crystal, case, theory, remark, result
the reaction CH3CH(CH3)OH* → CH3CH(CH3)O* + H* on Ru(0001) precovered with 2.5 acac per nm², "1.59 nm² cell, acac: acetylacetonate", rev-vdW-DF2, "this method missed its lab check on clean surfaces' barriers; the barrier may be too high, as the path starts above the reactants' lowest state", transition-state energy relative to the adsorbed reactant 0.91 eV
the reaction CH3C(CH)CH3* → CH3C(C)CH3* + H* on Si-terminated Mo5Si3(110), -, rev-vdW-DF2, this method missed its lab check, transition-state energy relative to the adsorbed reactant 0.74 eV
CHC(O)CC(O)O(a) → CHC(O)CCO(a) + O(a) on the Ir(100) facet, -, r2SCAN+rVV10//rev-vdW-DF2, the same calculation in rev-vdW-DF2 missed its lab check, transition-state energy relative to the adsorbed reactant 0.64 eV
"dissociation of adsorbed Ni(CH2CHCH2)2 into adsorbed Ni(CH2CHCH2)(CH2CHCH) and adsorbed H on Ni-terminated δ-Ni2Si(100), axes ordered b < a < c, at a CH2CHCH2 precoverage of 2.9 nm⁻²", 1.05 nm² cell, rev-vdW-DF2, "this method missed its lab check on clean surfaces' barriers; the layer rearranges into a higher form than its reference, and a lower one may exist", transition-state energy relative to the adsorbed reactant 0.81 eV; TS energy vs. gas-phase reactant -0.03 eV
the reaction RuCp2* → Ru(cyclo[CCHCHCHCH])(Cp)* + H* on Al-terminated RuAl(100) precovered with 6.2 CH3 per nm², 1.61 nm² cell, optB88-vdW//rev-vdW-DF2, the same calculation in rev-vdW-DF2 missed its lab check on clean surfaces' barriers, "transition-state energy relative to the adsorbed reactant 1.56 eV; TS energy vs. gas-phase reactant 0.75 eV; change in transition-state energy from the clean surface, with both energies relative to the gas 0.38 eV"
AlCl2F(ads) → AlCl2(ads) + F(ads) on Al-terminated Ni2Al3(10-11), -, rev-vdW-DF2, this method missed its lab check, transition-state energy relative to the adsorbed reactant 0.59 eV; TS energy vs. gas-phase reactant -1.98 eV
"SiHOC(CH3)(CHC(CH3)(O))* → acac* + SiH* over ScSi(010), Sc/Si termination, axes c < a < b", acac: acetylacetonate, rev-vdW-DF2, this method missed its lab check, transition-state energy relative to the adsorbed reactant 0.37 eV
CH3OH* dissociation to CH2OH* + H* on Cl/Rh(211) with 5.6 Cl atoms/nm², 1.07 nm² cell, RPBE//rev-vdW-DF2, "the barrier may be too high, as the path starts above the reactants' lowest state", "transition-state energy relative to the adsorbed reactant 0.92 eV; reverse activation barrier from the separately adsorbed products 0.50 eV; change in transition-state energy from the clean surface, with both energies relative to the gas 0.47 eV"
CH3N(CH3)NH(a) → CH3N(CH2)NH(a) + H(a) on the Pt(111) facet, -, RPBE//rev-vdW-DF2, "the barrier may be too low, as DFT didn't follow the whole path", transition-state energy relative to the adsorbed reactant 0.58 eV
CH3CH2OH* dissociation to CH2CH2OH* + H* on Cl/Mo(110) with 8.9 Cl atoms/nm², 1.12 nm² cell, r2SCAN+rVV10//rev-vdW-DF2, "the same calculation in rev-vdW-DF2 missed its lab check on clean surfaces' barriers; the layer rearranges into a higher form than its reference, and a lower one may exist", transition-state energy relative to the adsorbed reactant 1.70 eV; reverse activation barrier from the separately adsorbed products 0.77 eV; TS energy vs. gas-phase reactant 1.38 eV
reaction Al(CH3)(Cp)* → Al(Cp)* + CH3* on Al/Cu-terminated θ-CuAl2(101), -, r2SCAN+rVV10//rev-vdW-DF2, the same calculation in rev-vdW-DF2 missed its lab check, transition-state energy relative to the adsorbed reactant 0.56 eV
reaction Ti(N(CH3)2)2Cl2* → Ti(N(CH3)2)Cl2* + N(CH3)2* on Si-terminated C54-TiSi2(111) precovered with 7.3 CH3 per nm², 1.36 nm² cell, r2SCAN+rVV10//rev-vdW-DF2, "the same calculation in rev-vdW-DF2 missed its lab check on clean surfaces' barriers; the surface itself rearranges; the layer rearranges into a lower form than its reference; an adsorbed state may be short-lived; the layer has a lower arrangement that the search missed; counts from the reactant's rearranged layer; the top may be too high, as its layer is in a higher form than the reactant's; may include a further rebuilding of the surface; a lower path, on which other bonds change too, may exist", transition-state energy relative to the adsorbed reactant 3.34 eV
reaction H2* → 2 H* on Al/Co-terminated CoAl(110) precovered with 14.3 Al per nm², 0.91 nm² cell, optB88-vdW//rev-vdW-DF2, the same calculation in rev-vdW-DF2 missed its lab check on clean surfaces' barriers; an adsorbed state may be short-lived, transition-state energy relative to the adsorbed reactant 0.70 eV
AlClF(ads) → AlF(ads) + Cl(ads) on Al-terminated NiAl(100), -, r2SCAN+rVV10//rev-vdW-DF2, the same calculation in rev-vdW-DF2 missed its lab check, transition-state energy relative to the adsorbed reactant 0.41 eV
reaction SiCl4* → SiCl3* + Cl* on Si-terminated tetragonal MoSi2(112) precovered with 2.4 (CH3)3CN per nm², 1.65 nm² cell, rev-vdW-DF2, "this method missed its lab check on clean surfaces' barriers; the barrier may be too high, as the path starts above the reactants' lowest state; the surface itself rearranges; the layer rearranges into a higher form than its reference, and a lower one may exist; the barrier may be too low, as DFT didn't follow the whole path", transition-state energy relative to the adsorbed reactant 1.65 eV; TS energy vs. gas-phase reactant 1.24 eV
reaction Al(C2H5)F* → AlF* + C2H5* on Al-terminated D0₂₃-ZrAl3(110), -, r2SCAN+rVV10//rev-vdW-DF2, the same calculation in rev-vdW-DF2 missed its lab check; the top lies below the separated reactants or products, transition-state energy relative to the adsorbed reactant 0.49 eV
SiCl2(CH3)2* → SiCl2CH3* + CH3* on Ni(111), -, RPBE//rev-vdW-DF2, "only an estimate, as no saddle converged; further bonds break past the saddle; the reactant is unbound in this method, so this means little", transition-state energy relative to the adsorbed reactant 1.44 eV
loss of N(CH3)2 from Ta(N(CH3)2)5(NH3)* to give Ta(N(CH3)2)4(NH3)* + N(CH3)2* on N-terminated ε-TaN(10-11), -, optB88-vdW//rev-vdW-DF2, the same calculation in rev-vdW-DF2 missed its lab check, transition-state energy relative to the adsorbed reactant 0.00 eV
the reaction SiHCl3* → SiHCl2* + Cl* on Si-terminated TaSi2(10-12) precovered with 6.5 I per nm², 1.53 nm² cell, r2SCAN+rVV10//rev-vdW-DF2, "the same calculation in rev-vdW-DF2 missed its lab check on clean surfaces' barriers; the surface itself rearranges; an adsorbed state may be short-lived; the layer rearranges into a higher form than its reference, and a lower one may exist; the search may have missed a lower arrangement of the layer", transition-state energy relative to the adsorbed reactant 3.22 eV
surface reaction Al(hfac)(CH3)2(a) → Al(CH3)2(a) + hfac(a) on Cu(111), hfac: hexafluoroacetylacetonate, rev-vdW-DF2, "this method missed its lab check; only an estimate, as no saddle converged", transition-state energy relative to the adsorbed reactant 1.55 eV; TS energy vs. gas-phase reactant 0.96 eV
the reaction Si3H8* → SiH3SiH2* + SiH3* on Ni/Si-terminated NiSi(111) precovered with 0.6 iPr-dad per nm², "1.54 nm² cell, iPr-dad: 1,4-diisopropyl-1,4-diazabutadiene", r2SCAN+rVV10//rev-vdW-DF2, "the same calculation in rev-vdW-DF2 missed its lab check on clean surfaces' barriers; an adsorbed state may be short-lived; a lower path, on which other bonds change too, may exist", transition-state energy relative to the adsorbed reactant 0.32 eV
reaction HfH(cyclo[CCHCHCHCH])Cp(NH)Cl* → HfHCp(NH)Cl* + cyclo[CCHCHCHCH]* on Hf/N-terminated HfN(100), -, RPBE//rev-vdW-DF2, the saddle has no imaginary mode on a rigid slab, transition-state energy relative to the adsorbed reactant 1.76 eV
bond cleavage in SiHCl3* yielding SiHCl2* and Cl* on the Co/Si-terminated (100) facet of CoSi decorated with Si adatoms at 13.7 nm⁻², 1.17 nm² cell, optB88-vdW//rev-vdW-DF2, the same calculation in rev-vdW-DF2 missed its lab check on clean surfaces' barriers; the saddle is mainly another motion than the bond's breaking, transition-state energy relative to the adsorbed reactant 0.63 eV; reverse activation barrier from the separately adsorbed products 1.74 eV; TS energy vs. gas-phase reactant 0.08 eV
reaction SiH4* → SiH3* + H* on Ru/Si-terminated CsCl-type RuSi(110) precovered with 8.2 Cl per nm², 0.97 nm² cell, optB88-vdW//rev-vdW-DF2, "the same calculation in rev-vdW-DF2 missed its lab check on clean surfaces' barriers; the surface itself rearranges; the layer has a lower arrangement that the search missed; the layer rearranges into a higher form than its reference, and a lower one may exist; the search may have missed a lower arrangement of the layer", transition-state energy relative to the adsorbed reactant 0.42 eV
reaction H2* → 2 H* on Al-terminated γ-TiAl(110) precovered with 7.3 I per nm², 1.37 nm² cell, r2SCAN+rVV10//rev-vdW-DF2, the same calculation in rev-vdW-DF2 missed its lab check on clean surfaces' barriers; the surface itself rearranges; the layer rearranges into a lower form than its reference; an adsorbed state may be short-lived; counts from the reactant's rearranged layer; the search may have missed a lower arrangement of the layer; may include a further rebuilding of the surface; the saddle is mainly another motion than the bond's breaking; the slab's lower magnetic state isn't used, transition-state energy relative to the adsorbed reactant 0.80 eV; reverse activation barrier from the separately adsorbed products 2.94 eV
CH3CH2CH2CH2* → CH3CH2CH2CH* + H* on Co/Si-terminated CoSi2(110), -, r2SCAN+rVV10//rev-vdW-DF2, "the same calculation in rev-vdW-DF2 missed its lab check; the barrier may be too low, as DFT didn't follow the whole path", transition-state energy relative to the adsorbed reactant 0.55 eV
reaction SiH3Cl* → SiH2Cl* + H* on Si-terminated MnP-type RhSi(011) (axes b < a < c) precovered with 4.4 PF3 per nm², 1.58 nm² cell, RPBE//rev-vdW-DF2, "an adsorbed state may be short-lived; the reactant is unbound in this method, so this means little", transition-state energy relative to the adsorbed reactant 0.72 eV
the reaction P(CH3)3* → P(CH3)2* + CH3* on Al/Cu-terminated η2-CuAl(001) (axes b < c < a), -, r2SCAN+rVV10//rev-vdW-DF2, the same calculation in rev-vdW-DF2 missed its lab check, transition-state energy relative to the adsorbed reactant 1.98 eV; TS energy vs. gas-phase reactant 0.46 eV